{"compound": "hexagonal GaN", "system": "Fe–S complex (FeGa–SN), charge 0, spin 2, about Cs symmetry, nucleus: Ga with 4 N at 1.95 to 1.96 Å, 4.76 Å from the atom with the most spin", "method": "PBEsol on HSE06 geometries", "⁶⁹Ga quadrupole coupling constant [MHz]": 1.98, "Voronoi atomic spin population ρ [electrons]": 0.009}
{"compound": "β-Ga2O3", "space_group": "C2/m", "system": "In on Ga's site next to Li on Ga's site, charge -1, spin 1/2, on the Ga site with 4 O at a mean 1.84 Å and the Ga site with 6 O at a mean 2.00 Å, about C1 symmetry, nucleus: Ga with 4 O at 1.78 to 1.88 Å, 3.23 Å from the atom with the most spin", "method": "DD-PBE0 on HSE06 geometries", "remark": "the sign means little, as η is near 1", "⁶⁹Ga quadrupole coupling constant [MHz]": 23.7}